Calculated properties

## CsTa3O6(SeO3)2 in P-3m1
r2SCAN results
calculated lowest direct energy gap with spin–orbit effects: 3.08 eV

## PdPtS2 in Pmmm
r2SCAN results
calculated lowest direct energy gap with spin–orbit effects: 0.16 eV

## Sr4Bi6O19 in I23
r2SCAN results
calculated lowest direct energy gap with spin–orbit effects: 0.75 eV

## WN2 (tungsten dinitride) in Fd-3m
r2SCAN results
calculated lowest direct energy gap with spin–orbit effects: 0.91 eV

## La3BiO7 in Cmcm
r2SCAN results
calculated lowest direct energy gap with spin–orbit effects: 2.11 eV

## Cs2Pt3S4 in Fmmm
r2SCAN+rVV10 results
calculated lowest direct energy gap with spin–orbit effects: 1.86 eV

## MgBeSn2P4 in I-4
r2SCAN results
calculated lowest direct energy gap with spin–orbit effects: 1.50 eV

## Ba2IrNbO6 in Fm-3m
r2SCAN results
calculated lowest direct energy gap with spin–orbit effects: 1.59 eV

## pyrite platinum pernitride
r2SCAN results
calculated lowest direct energy gap with spin–orbit effects: 1.93 eV

## Ag2Ga2TeSe3 in C2
r2SCAN+rVV10 results
calculated lowest direct energy gap with spin–orbit effects: 0.75 eV

## TlGaTe2 (thallium gallium telluride) in I4/mcm
r2SCAN+rVV10 results
calculated lowest direct energy gap with spin–orbit effects: 0.55 eV

## Sn2O3 (tin sesquioxide) in R-3
r2SCAN+rVV10 results
calculated lowest direct energy gap with spin–orbit effects: 2.92 eV

## As2TeSe2 in R3m
r2SCAN+rVV10 results
calculated lowest direct energy gap with spin–orbit effects: 0.56 eV

## PtSi3As2 in P1
r2SCAN results
calculated lowest direct energy gap with spin–orbit effects: 0.96 eV

## LaAlTeO6 in P-31c
r2SCAN results
calculated lowest direct energy gap with spin–orbit effects: 4.65 eV

## Bi4GeS7 in Cm
r2SCAN+rVV10 results
calculated lowest direct energy gap with spin–orbit effects: 0.43 eV